| crystal | case | functional | remark | result |
|---|---|---|---|---|
| bare TiN(100) slab | reaction MoCl5 → MoCl4* + Cl* at a full inhibitor layer of butanoic acid (bound by nPrCOOH → C4H7O2* + ½ H2; 5.6 per nm²), less one molecule per cell,, 1.78 nm² cell, gas at 10 Pa | transition-state theory on r2SCAN+rVV10 | not checked against measurements; the adsorbed precursor is ionized, so this holds only at about one per cell; with estimated vibrations | log10(A / s⁻¹) for the reaction from the adsorbed state at 400 °C 10.8 |
| clean molybdenum (110) surface | reaction AlCl3 → AlCl2* + Cl* at a full inhibitor layer of aniline (bound by aniline → C6H6N* + ½ H2; 2.6 per nm²), 1.54 nm² cell, gas at 10 Pa | transition-state theory on rev-vdW-DF2//r2SCAN+rVV10 | not checked against measurements; the inhibitors move aside, over an unknown barrier; with estimated vibrations | log10 of the surface reaction rate constant relative to the adsorbed state, k in s⁻¹, T = 250 °C -6.8 |
| bare W(110) | reaction WF6 → WF5* + F*, 1.13 nm² cell | rev-vdW-DF2//r2SCAN+rVV10 | r2SCAN+rVV10 missed its lab check on barriers | ETS relative to the separated reactants -1.57 eV |
| amorphous SiO2 surface with an OH density of 4.1 nm⁻² and chemisorbed O-Mo(PhEt)(PhEt·H)* formed when Mo(PhEt)2 reacts at O-H* with H transferred to one ethylbenzene ligand | reaction Mo(PhEt)(PhEt·H)* + H2 → MoH(PhEt)(PhEt·H)* + H* (with that H on an atom that held the fragment, and then MoC16H22 leaves to the gas), 1.45 nm² cell, gas at 10 Pa | transition-state theory on rev-vdW-DF2//r2SCAN+rVV10 | not checked against measurements; a lower path may exist; an approximate top, which may be no true saddle; one patch of a glass that a learned potential made; the precursor's own reaction is doubtful; the saddle covers only part of the step; the slab has a lower form | Arrhenius activation energy referenced to the adsorbed state at 250 °C 0.96 eV; log10 of the surface reaction rate constant relative to the adsorbed state, k in s⁻¹, T = 250 °C 1.8; log10(k_rev/s⁻¹) at 250 °C 5.0; log10 of the fraction of impinging molecules that react at 250 °C -11.1 |